First-principles data

When TiVO4 (I-4m2) is calculated with PET-OMat-S (machine-learned potential) (remark: without LO-TO splitting), the highest optical phonon frequency at Γ is 594 1/cm.
When HfZrTi2O8 (P-4m2) is calculated with LAK, the theoretical min. direct gap is 3.094 eV.